DFT results

formula, symmetry, case, method, work function Φ [eV]
RuIr3O8(101) surface, Immm, "O termination above IrO2, O and Ir", r2SCAN, 6.17
Sc4TeS2(001) surface, Cmcm, a half-occupied layer of ScTe termination above Sc, r2SCAN, 3.36
Ca3Co4P4(211) surface, I-43m, CoP (out of CaCoP) termination above 2 Co, r2SCAN, 3.85
B2 CaPd(111) surface, -, a half-occupied layer of Ca termination above Pd, r2SCAN, 2.66
SbO(AsO4), P2_12_12_1, "(011) surface, O termination above O, As and O", r2SCAN, 8.35
YbCd2Sb2(0001) surface, P-3m1, Cd termination above Sb, r²SCAN+rVV10, 3.46
Cr3GeC(001) surface, Cmcm, CrGe termination above Cr, r2SCAN, 4.35
ScNi4Sn(100) surface, F-43m, Sc termination above 2 Ni, r2SCAN, 3.25
Pt8Al21(110) surface, I4_1/a, Al termination above Al and PtAl, r2SCAN, 4.31
Ti6CN2(110) surface, P4_2/mnm, 3 Ti termination above Ti6C2N4, r2SCAN, 3.55
Ba2LaFe3O9, P-3m1, "(10-11) surface, ending in Ba over O", r2SCAN, 3.81
In2Te(010) surface, Cmcm, Te termination above In, r²SCAN+rVV10, 4.48